DFT results

CdHg3Zn4S8 in P3m1 / HSE / calculated smallest direct gap: 1.274 eV
zinc-blende CdS in F-43m, +1% biaxial strain in the (110) plane, other dimensions held / Stillinger-Weber (force field) / energy relative to the unstrained cell: 2.314 meV/atom / mean in-plane stress, positive in tension: 1.466 GPa